Compound & Symmetry & Theory & Sc quadrupolar coupling constant C$_Q$ (absolute value) [MHz] & Highest NQR transition frequency for Sc [MHz] \\
\hline
ScHgCsSe$_3$ & Cmcm, No. 63 & r2SCAN+rVV10 & 13.4 & 2.88 \\